Simulation summary

[LAK on r2SCAN geometries] amorphous oxide with a metal composition of In:Ga:Zn = 2:1:1, Ga atom (with a share of the trapped electrons; neighbours O at 1.85, 1.94 and 2.01 Å; nearest metal Ga at 2.64 Å; 1.59 Å from the defect) at an O vacancy (charge 0; the missing O was bonded to 1 In and 2 Ga; nearest metals Ga at 1.6 Å, Ga at 1.6 Å, In at 2.1 Å, Zn at 3.2 Å and In at 3.2 Å) (remark: such values missed their lab check; a learned potential made the glass): ⁷¹Ga QCC (C_Q) = -21.1 MHz, asymmetry parameter of the nuclear quadrupole interaction = 0.78
[harmonic transition-state theory on optB88-vdW//rev-vdW-DF2] CH2CC* decomposition to CH2* + C2* on an Si-terminated MnP-type RhSi(011) slab with axes labelled so that b < a < c (remark: the same calculation in rev-vdW-DF2 missed its lab check on barriers): log10 of the forward rate constant in s⁻¹ at 200 °C = 1.3, log10 of the forward rate constant in s⁻¹ at 300 °C = 3.4, log10 of the forward rate constant in s⁻¹ at 400 °C = 4.9, log₁₀(k_−1/s⁻¹), reverse step, per site with θ = 1 for each reacting adsorbate, T = 300 °C = 8.1
[rev-vdW-DF2//r2SCAN+rVV10] CF3COOH adsorbed on OH-terminated amorphous HfO2 (6.7 OH nm⁻²), undissociated, 0.84 molecules/nm² (remark: not checked against measurements; one small patch, and a learned potential made the glass; at best metastable, as a reacted form is lower in r2SCAN+rVV10; a bond of the surface opens): E_ad (negative values indicate attraction to the surface) = -0.98 eV
[HSE06 on r2SCAN+rVV10 geometries] perovskite SrHfO3, (001) film at -1% biaxial strain, space group P21/m (remark: not checked against measurements): theoretical VBM–CBM gap = 5.89 eV